DFT results

bare GaN(10-10), reaction SiH3(NiPr2) → SiH3* + NiPr2* (dissociative adsorption), 0.99 nm² cell by r2SCAN+rVV10 (remark: not checked against measurements) -> adsorption energy before reaction (negative if bound) -1.43 eV